Calculated properties

[r2SCAN with HSE06 band edges] BaPb on top of ZrO₂ (remark: a learned potential made the glass; doubtful): hole barrier = 4.35 eV